Ca3CdNb2O9 (P-3m1) by r2SCAN → formation energy from the elements -2.79 eV/atom
RhCo6Pd (P-6m2) by vdW-DF2 → formation energy from the elements 0.02 eV/atom
Bi3Sb2Se2 (C2/m) by PBEsol → formation energy from the elements -0.09 eV/atom
HfSiGe2 (Amm2) by PBEsol → formation energy from the elements 0.24 eV/atom
MgPb3Hg2Te6 (C2) by WC (remark: doubtful: it includes the strain energy of another functional's geometry) → formation energy from the elements -0.21 eV/atom
MgPb3Se2Te2 (Cmm2) by PBEsol → formation energy from the elements -0.54 eV/atom
ordered PbMgS0.5Se1.5 (P4mm) by PET-OMAD-S (machine-learned potential) → formation energy from the elements -0.85 eV/atom
Mn5Co (Amm2) by r2SCAN (remark: doubtful: a missing or small moment may come from starting with too little spin, or none) → formation energy from the elements 0.46 eV/atom
Pd5P (C2/m) by PBEsol → formation energy from the elements -0.36 eV/atom
CdPtAu6 (I4/mmm) by PBEsol → formation energy from the elements -0.07 eV/atom
BiSb3As4Te4 (Cm) by r2SCAN+D3(BJ) → formation energy from the elements 0.02 eV/atom
CoPt2Ni6 (C2/m) by PBEsol → formation energy from the elements -0.05 eV/atom
HfMoVTe6 (P3m1) by rev-vdW-DF2 → formation energy from the elements -0.37 eV/atom
In3AlGa2As3Sb3 (P31m) by PBEsol → formation energy from the elements -0.16 eV/atom
VCrIr6 (P4/mmm) by r2SCAN → formation energy from the elements -0.38 eV/atom
Hg3PdGa2Al3 (P-62m) by r2SCAN → formation energy from the elements 0.00 eV/atom
HgGe2O5 (P-1) by PBEsol → formation energy from the elements -1.39 eV/atom
CaBi2NbO6 (R3) by WC (remark: doubtful: it includes the strain energy of another functional's geometry) → formation energy from the elements -2.04 eV/atom
La4H11F (Cm) by r2SCAN+D3(BJ) → formation energy from the elements -1.01 eV/atom
C20H10N4Se2 (P-1) by SevenNet-0 (machine-learned potential) (remark: doubtful: it includes the strain energy of another functional's geometry) → formation energy from the elements 0.04 eV/atom
Sr2ZnPBi (P2_1/m) by MACE-MPA-0 (machine-learned potential) → formation energy from the elements -0.82 eV/atom
HfVSb (I4/mmm) by r2SCAN → formation energy from the elements -0.41 eV/atom
HfTiSb (P-62m) by PBEsol → formation energy from the elements -0.54 eV/atom
C20H12Br2N4O4 (Cc) by LDA (remark: doubtful: it includes the strain energy of another functional's geometry) → formation energy from the elements -0.20 eV/atom